Relaxed structures from a DFT study of Cu on Ga's site at the Ga core of the 30° Shockley partial in GaP (F-43m)

They can include metastable forms and reference structures, such as a clean host or a free molecule. Learned potentials proposed many of the starting structures, and made any amorphous part.

The defect in the dipole's cell (CuGa287P288, charge -1, net moment 1 μB), relaxed in r2SCAN:
576
Lattice="20.6184 -18.908 0.9328 19.5518 18.908 -0.8187 0 0 15.4207" pbc="T T T"
P 12.013 9.04 -0.343
Ga 27.626 9.828 -0.27
P 16.534 5.894 -0.174
Ga 25.446 6.675 -0.187
P 18.739 9.033 -0.156
P 25.414 9.031 -0.196
Ga 14.258 9.821 -0.225
P 14.28 12.187 -0.204
P 21.078 2.742 -0.057
Ga 16.599 3.536 -0.109
Ga 23.294 3.529 -0.077
P 23.228 5.888 -0.136
Ga 18.765 6.674 -0.14
Ga 20.967 9.816 -0.149
P 20.968 12.176 -0.119
Ga 16.521 12.971 -0.13
Ga 23.191 12.961 -0.143
P 16.578 15.333 -0.05
P 23.21 15.319 -0.073
Ga 14.628 0.391 0.046
Ga 18.82 16.131 -0.022
P 12.472 -0.446 0.113
Ga 21.201 0.384 0.06
Ga 12.496 -2.812 0.267
Ga 25.843 -2.745 0.252
P 28.169 -6.674 0.395
Ga 10.321 -6.06 0.447
P 30.436 -3.447 0.409
Ga 30.405 -5.827 0.487
P 10.348 -3.747 0.451
P 8.073 -6.739 0.574
Ga 5.866 -2.791 0.694
Ga 32.724 -2.693 0.781
P 5.901 -0.415 0.847
Ga 3.751 0.42 0.933
P 32.873 -0.37 1.076
P 39.61 -0.408 1.062
Ga 37.407 0.391 1.11
P 4.056 2.77 1.155
Ga 6.331 3.534 1.229
P 6.384 5.899 1.323
Ga 33.152 3.64 1.408
P 33.218 5.981 1.464
Ga 8.639 6.658 1.499
P 9.216 -0.606 1.617
Cu 30.987 0.641 1.595
P 10.987 2.694 1.618
P 31 2.84 1.603
Ga 28.771 6.724 1.619
P 28.749 9.071 1.638
Ga 10.892 9.855 1.56
Ga 13.216 3.525 1.731
P 13.163 5.889 1.658
P 26.565 5.905 1.733
Ga 15.401 6.675 1.739
P 15.385 9.038 1.716
Ga 24.304 9.815 1.74
P 17.731 2.747 1.842
Ga 26.617 3.544 1.778
P 19.888 5.889 1.796
Ga 22.111 6.672 1.789
P 22.082 9.031 1.775
Ga 17.621 9.82 1.768
P 17.634 12.182 1.797
P 24.298 12.171 1.766
Ga 19.866 12.968 1.819
P 24.412 2.744 1.855
Ga 19.952 3.531 1.856
P 19.913 15.329 1.894
Ga 22.14 16.13 1.882
P 15.674 -0.402 2.017
P 22.343 -0.402 1.992
P 29.085 -0.356 2.04
Ga 11.315 0.367 1.968
Ga 17.877 0.391 1.987
Ga 24.562 0.383 1.965
P 18.005 -16.145 2.107
Ga 20.228 -15.345 2.083
P 20.242 -3.541 2.113
Ga 15.785 -2.761 2.127
Ga 22.466 -2.759 2.119
P 20.294 -12.983 2.16
Ga 15.876 -12.165 2.21
Ga 22.526 -12.198 2.175
P 15.877 -9.813 2.24
P 22.549 -9.836 2.203
Ga 18.096 -9.036 2.2
P 18.074 -6.679 2.187
P 24.779 -6.693 2.226
Ga 20.296 -5.899 2.174
P 13.584 -3.567 2.208
P 26.987 -3.542 2.212
Ga 24.785 -9.055 2.251
Ga 13.619 -5.924 2.253
Ga 27.015 -5.9 2.295
Ga 9.198 -2.895 2.305
Ga 29.215 -2.68 2.261
P 29.277 -9.869 2.393
Ga 11.426 -9.081 2.363
P 11.415 -6.739 2.387
P 31.527 -6.673 2.447
Ga 6.963 -5.956 2.516
Ga 33.777 -5.913 2.646
P 6.977 -3.607 2.567
P 33.824 -3.551 2.716
Ga 7.212 0.379 2.656
Ga 36.08 -2.769 2.814
P 2.708 -0.409 2.857
Ga 0.517 0.402 2.907
P 36.251 -0.402 3.01
Ga 34.04 0.414 2.976
P 7.505 2.704 3.142
P 34.242 2.777 3.289
Ga 32.1 6.726 3.411
Ga 9.789 3.445 3.478
Ga 29.882 3.653 3.47
P 9.775 5.836 3.454
P 29.871 5.99 3.546
P 12.015 9.04 3.513
Ga 12.014 6.66 3.561
Ga 14.257 9.826 3.631
Ga 27.635 9.84 3.578
P 14.361 2.742 3.699
P 27.718 2.772 3.715
Ga 16.592 3.53 3.749
P 16.533 5.89 3.682
P 23.232 5.891 3.716
Ga 18.764 6.673 3.716
Ga 25.448 6.685 3.662
P 18.743 9.034 3.698
P 25.419 9.042 3.658
Ga 20.972 9.819 3.706
P 14.276 12.195 3.652
P 20.981 12.181 3.734
Ga 16.518 12.973 3.724
Ga 23.207 12.972 3.71
Ga 27.827 0.406 3.823
P 21.078 2.744 3.795
Ga 23.291 3.532 3.771
P 16.57 15.336 3.803
P 23.255 15.334 3.776
Ga 18.811 16.131 3.833
P 19.007 -0.401 3.917
P 25.636 -0.406 3.939
Ga 14.507 0.388 3.91
Ga 21.214 0.386 3.903
P 21.328 -16.139 4.003
Ga 16.903 -15.345 4.048
Ga 23.57 -15.345 4.023
Ga 19.115 -2.758 4.029
P 12.29 -0.42 3.976
P 16.962 -12.98 4.124
P 23.639 -12.983 4.105
Ga 19.185 -12.194 4.096
P 19.201 -9.831 4.126
Ga 21.429 -9.049 4.128
P 21.414 -6.688 4.111
Ga 16.953 -5.903 4.115
Ga 23.646 -5.909 4.138
P 16.902 -3.546 4.057
P 23.595 -3.548 4.071
Ga 12.447 -2.776 4.119
Ga 25.828 -2.761 4.1
Ga 25.884 -12.209 4.174
P 25.913 -9.84 4.191
Ga 14.759 -9.046 4.179
P 14.739 -6.693 4.173
P 12.546 -9.841 4.267
Ga 28.157 -9.057 4.297
P 28.165 -6.68 4.25
Ga 10.276 -5.915 4.3
Ga 30.407 -5.859 4.345
P 10.242 -3.546 4.299
P 30.418 -3.476 4.256
P 8.068 -6.717 4.428
Ga 5.935 -2.782 4.543
Ga 32.686 -2.761 4.637
P 6.145 -0.416 4.639
Ga 3.919 0.393 4.742
P 39.555 -0.406 4.919
P 32.945 -0.393 4.95
Ga 37.349 0.401 4.961
P 4.087 2.757 4.999
Ga 6.354 3.517 5.071
P 6.395 5.889 5.166
Ga 30.938 0.635 5.331
Ga 33.203 3.612 5.251
P 33.203 5.958 5.324
P 30.968 2.92 5.437
Ga 8.646 6.652 5.35
Ga 10.895 9.85 5.418
P 10.962 2.689 5.483
P 13.158 5.88 5.517
Ga 28.757 6.738 5.483
P 28.744 9.082 5.495
Ga 13.199 3.511 5.593
Ga 26.598 3.554 5.63
P 26.555 5.912 5.59
Ga 15.397 6.67 5.594
Ga 22.112 6.671 5.643
P 15.386 9.035 5.568
P 22.082 9.029 5.63
Ga 17.622 9.819 5.621
Ga 24.302 9.814 5.596
P 17.64 12.181 5.646
P 24.296 12.168 5.626
P 17.731 2.746 5.697
P 24.397 2.747 5.71
Ga 19.952 3.529 5.711
P 19.889 5.888 5.651
Ga 19.872 12.971 5.668
P 19.926 15.332 5.737
Ga 22.158 16.136 5.722
P 15.667 -0.402 5.836
P 28.956 -0.395 5.829
Ga 17.871 0.389 5.821
Ga 24.505 0.388 5.835
Ga 20.222 -15.345 5.939
P 22.304 -0.407 5.857
Ga 11.155 0.356 5.906
P 17.992 -16.141 5.963
P 20.291 -12.983 6.016
Ga 22.524 -12.195 6.032
P 18.065 -6.685 6.046
Ga 20.288 -5.904 6.032
P 13.568 -3.558 6.043
P 20.231 -3.546 5.973
Ga 15.772 -2.759 5.971
Ga 22.454 -2.764 5.977
Ga 15.869 -12.178 6.067
P 15.867 -9.823 6.1
P 22.549 -9.833 6.059
Ga 24.787 -9.054 6.107
Ga 18.088 -9.043 6.058
P 24.782 -6.689 6.082
Ga 13.612 -5.914 6.099
P 26.986 -3.534 6.071
Ga 29.235 -2.747 6.131
P 29.281 -9.874 6.248
Ga 11.419 -9.066 6.194
P 11.405 -6.721 6.196
Ga 27.021 -5.902 6.153
P 31.529 -6.678 6.309
Ga 9.172 -2.85 6.315
Ga 6.958 -5.954 6.381
Ga 33.776 -5.907 6.505
P 6.964 -3.612 6.453
P 33.812 -3.535 6.587
Ga 36.078 -2.771 6.67
P 2.758 -0.401 6.651
Ga 0.553 0.4 6.712
Ga 7.138 0.386 6.669
P 9.217 -0.582 6.774
P 36.224 -0.401 6.879
Ga 34.017 0.432 6.984
P 7.471 2.726 7.018
P 34.227 2.789 7.175
Ga 9.765 3.444 7.339
P 9.771 5.836 7.314
Ga 32.091 6.732 7.275
Ga 29.862 3.624 7.421
P 29.867 5.97 7.392
Ga 12.01 6.659 7.417
P 12.017 9.039 7.37
Ga 27.624 9.841 7.436
P 16.535 5.892 7.537
Ga 25.441 6.679 7.526
P 25.413 9.035 7.515
Ga 14.259 9.823 7.482
P 14.283 12.192 7.5
P 14.369 2.737 7.555
P 27.693 2.776 7.567
Ga 16.592 3.533 7.604
Ga 23.287 3.53 7.635
P 23.225 5.888 7.575
Ga 18.765 6.673 7.571
P 18.742 9.033 7.553
Ga 20.97 9.818 7.561
P 20.975 12.178 7.589
Ga 16.527 12.971 7.574
Ga 23.198 12.969 7.566
P 16.586 15.333 7.648
P 23.231 15.328 7.634
Ga 27.817 0.426 7.725
P 21.072 2.741 7.654
Ga 18.83 16.132 7.679
P 21.339 -16.142 7.847
P 12.408 -0.421 7.812
P 18.97 -0.4 7.78
P 25.63 -0.404 7.769
Ga 14.578 0.381 7.765
Ga 21.183 0.383 7.77
Ga 23.583 -15.351 7.865
Ga 16.903 -15.344 7.91
P 16.882 -3.542 7.912
P 23.592 -3.55 7.924
Ga 19.099 -2.758 7.886
P 16.958 -12.981 7.982
P 23.645 -12.987 7.952
Ga 19.183 -12.196 7.952
Ga 25.892 -12.218 8.021
P 19.201 -9.834 7.98
P 25.916 -9.847 8.044
Ga 21.429 -9.051 7.983
Ga 14.748 -9.042 8.035
P 14.722 -6.686 8.028
P 21.414 -6.69 7.965
Ga 16.94 -5.9 7.971
Ga 23.645 -5.91 7.994
Ga 12.458 -2.781 7.977
Ga 25.822 -2.759 7.963
P 12.527 -9.823 8.119
P 28.166 -6.681 8.108
P 30.425 -3.469 8.13
Ga 28.16 -9.061 8.151
Ga 10.312 -6.011 8.163
Ga 30.408 -5.857 8.204
P 10.309 -3.699 8.168
P 8.072 -6.728 8.284
Ga 5.892 -2.765 8.405
Ga 32.695 -2.705 8.522
P 5.972 -0.397 8.564
Ga 3.808 0.406 8.626
P 39.618 -0.405 8.747
Ga 37.411 0.398 8.794
P 32.844 -0.35 8.889
P 4.065 2.765 8.862
Ga 6.337 3.528 8.934
P 6.388 5.896 9.031
Ga 33.16 3.609 9.143
P 33.2 5.955 9.181
Ga 8.643 6.652 9.207
P 10.976 2.688 9.335
P 30.949 2.889 9.327
Ga 28.755 6.74 9.335
P 28.743 9.083 9.345
Ga 10.895 9.851 9.273
Ga 13.201 3.518 9.441
P 13.161 5.884 9.37
P 26.559 5.905 9.447
Ga 15.398 6.672 9.447
P 15.386 9.035 9.422
Ga 26.61 3.545 9.52
P 19.886 5.887 9.508
Ga 22.11 6.67 9.503
P 22.08 9.029 9.487
Ga 17.622 9.819 9.476
Ga 24.301 9.814 9.452
P 17.638 12.182 9.504
P 24.294 12.169 9.479
Ga 19.869 12.97 9.525
P 9.147 -0.589 9.572
P 17.726 2.745 9.555
P 24.405 2.745 9.57
Ga 19.949 3.527 9.571
P 19.92 15.332 9.598
Ga 22.151 16.133 9.585
P 15.647 -0.4 9.736
P 22.32 -0.407 9.705
P 28.881 -0.396 9.65
Ga 11.24 0.351 9.707
Ga 17.858 0.388 9.705
Ga 24.525 0.387 9.692
P 18.005 -16.143 9.813
Ga 20.233 -15.348 9.787
P 20.233 -3.546 9.822
Ga 15.767 -2.757 9.84
Ga 22.457 -2.764 9.833
P 20.295 -12.986 9.868
Ga 15.864 -12.18 9.924
Ga 22.529 -12.201 9.883
P 15.868 -9.824 9.949
P 22.55 -9.838 9.912
Ga 18.088 -9.043 9.91
P 18.067 -6.686 9.895
P 24.778 -6.695 9.936
Ga 20.289 -5.904 9.884
P 13.56 -3.552 9.916
P 26.972 -3.543 9.927
Ga 24.786 -9.058 9.959
Ga 13.607 -5.909 9.966
Ga 27.014 -5.906 10.01
Ga 29.203 -2.72 9.979
Ga 30.936 0.631 9.97
P 29.281 -9.872 10.105
Ga 11.419 -9.065 10.076
P 11.402 -6.719 10.101
Ga 9.176 -2.847 10.068
P 31.534 -6.676 10.163
Ga 6.956 -5.952 10.227
P 6.969 -3.61 10.289
Ga 33.786 -5.915 10.353
P 33.839 -3.551 10.427
Ga 36.104 -2.779 10.519
Ga 7.235 0.375 10.476
P 2.736 -0.405 10.553
Ga 0.54 0.401 10.599
P 36.332 -0.418 10.709
Ga 34.141 0.367 10.789
P 7.482 2.719 10.87
P 34.248 2.755 11.018
Ga 32.099 6.725 11.133
Ga 9.765 3.438 11.183
P 9.772 5.831 11.17
P 12.015 9.037 11.226
Ga 29.891 3.698 11.279
P 29.86 6.021 11.255
Ga 12.01 6.657 11.271
Ga 14.258 9.82 11.337
Ga 27.632 9.841 11.292
P 14.351 2.735 11.411
P 27.733 2.757 11.432
P 16.528 5.887 11.393
P 23.232 5.889 11.43
Ga 18.76 6.671 11.427
Ga 25.449 6.681 11.383
P 18.739 9.032 11.409
P 25.418 9.038 11.37
Ga 20.968 9.819 11.417
P 14.281 12.185 11.357
P 20.976 12.181 11.445
Ga 16.522 12.968 11.433
Ga 23.202 12.971 11.421
P 21.08 2.743 11.509
Ga 16.585 3.526 11.462
Ga 23.295 3.529 11.495
P 16.58 15.328 11.513
P 23.244 15.334 11.493
Ga 18.818 16.13 11.539
P 19.01 -0.401 11.628
P 25.618 -0.407 11.648
Ga 14.483 0.382 11.645
Ga 21.218 0.385 11.627
Ga 27.815 0.375 11.607
P 21.332 -16.139 11.708
Ga 23.574 -15.346 11.725
Ga 19.114 -2.759 11.74
P 12.254 -0.417 11.734
Ga 16.904 -15.347 11.76
P 16.963 -12.983 11.834
P 23.642 -12.983 11.813
Ga 19.186 -12.196 11.804
P 19.201 -9.833 11.834
Ga 21.429 -9.05 11.836
P 21.413 -6.689 11.82
Ga 16.953 -5.904 11.824
Ga 23.645 -5.91 11.849
P 23.592 -3.551 11.781
P 16.901 -3.547 11.762
Ga 12.437 -2.769 11.843
Ga 25.822 -2.759 11.826
Ga 25.887 -12.205 11.879
P 25.917 -9.836 11.9
Ga 14.759 -9.046 11.888
P 14.738 -6.693 11.876
P 12.547 -9.841 11.971
Ga 28.161 -9.051 12.006
P 28.173 -6.672 11.961
Ga 10.271 -5.911 12.031
P 10.231 -3.541 12.049
P 30.442 -3.448 11.967
P 8.064 -6.719 12.139
Ga 30.414 -5.837 12.053
Ga 5.923 -2.789 12.256
Ga 32.738 -2.735 12.363
P 6.109 -0.421 12.403
Ga 3.893 0.397 12.481
Ga 31.024 0.625 12.466
P 39.594 -0.409 12.617
P 33.084 -0.414 12.738
Ga 37.403 0.4 12.673
P 4.077 2.762 12.714
Ga 6.339 3.535 12.78
P 6.389 5.901 12.882
Ga 33.193 3.605 12.981
P 33.213 5.955 13.035
Ga 8.642 6.657 13.058
Ga 10.892 9.858 13.126
P 10.938 2.667 13.207
P 30.995 2.876 13.152
P 13.149 5.869 13.228
Ga 28.757 6.744 13.207
P 28.744 9.084 13.206
Ga 13.189 3.497 13.304
P 26.562 5.9 13.303
Ga 15.39 6.664 13.304
P 15.381 9.03 13.279
P 22.079 9.028 13.341
Ga 17.618 9.815 13.333
Ga 24.3 9.81 13.307
P 24.289 12.165 13.337
P 17.733 2.746 13.406
P 24.415 2.744 13.428
Ga 19.954 3.53 13.423
Ga 26.626 3.535 13.359
P 19.888 5.888 13.361
Ga 22.112 6.67 13.355
P 17.634 12.178 13.361
Ga 19.865 12.968 13.38
Ga 22.141 16.134 13.436
P 15.687 -0.407 13.542
P 29.091 -0.334 13.504
Ga 17.887 0.39 13.531
P 19.914 15.33 13.453
Ga 20.225 -15.342 13.645
P 22.332 -0.404 13.577
Ga 24.545 0.385 13.577
P 18 -16.139 13.672
P 20.295 -12.98 13.724
Ga 22.527 -12.192 13.739
Ga 20.293 -5.902 13.742
P 13.582 -3.568 13.746
P 20.238 -3.543 13.681
Ga 15.784 -2.764 13.681
Ga 22.461 -2.761 13.691
Ga 11.173 0.351 13.724
Ga 15.872 -12.177 13.778
P 15.873 -9.822 13.807
P 22.553 -9.829 13.767
Ga 18.093 -9.041 13.767
Ga 24.79 -9.047 13.816
P 18.071 -6.684 13.753
P 24.789 -6.682 13.791
Ga 13.621 -5.924 13.808
P 27.006 -3.518 13.778
Ga 29.25 -2.678 13.829
Ga 11.424 -9.08 13.903
P 11.416 -6.739 13.902
Ga 27.028 -5.884 13.862
P 29.28 -9.869 13.958
P 31.529 -6.669 14.017
Ga 6.954 -5.971 14.091
Ga 9.162 -2.893 14.079
Ga 33.784 -5.921 14.211
P 6.949 -3.626 14.171
P 33.838 -3.567 14.292
Ga 36.092 -2.771 14.381
P 2.729 -0.402 14.378
Ga 0.533 0.402 14.438
Ga 7.066 0.4 14.416
P 36.313 -0.41 14.586
Ga 34.119 0.403 14.707
P 7.456 2.733 14.729
P 9.15 -0.6 14.764
P 34.249 2.78 14.888
P 9.764 5.841 15.026
Ga 32.097 6.734 14.98
Ga 9.755 3.455 15.053
Ga 29.924 3.61 15.138
P 29.881 5.964 15.096
Ga 12.008 6.66 15.127
P 14.375 2.738 15.263
P 27.741 2.765 15.285
P 18.989 -0.399 15.488
P 25.734 -0.388 15.492
Ga 27.985 0.41 15.479
P 21.331 -16.139 15.561
Ga 16.903 -15.34 15.621
Ga 23.573 -15.344 15.576
P 16.896 -3.544 15.621
P 23.609 -3.54 15.633
Ga 19.111 -2.757 15.595
P 16.969 -12.976 15.691
P 23.641 -12.982 15.664
Ga 19.189 -12.191 15.661
Ga 25.887 -12.21 15.735
P 19.206 -9.829 15.69
Ga 14.755 -9.045 15.743
Ga 21.433 -9.045 15.693
P 14.733 -6.69 15.735
P 21.421 -6.684 15.675
Ga 16.95 -5.902 15.68
Ga 23.653 -5.901 15.703
P 12.536 -9.824 15.825
P 25.915 -9.84 15.756
Ga 28.159 -9.052 15.86
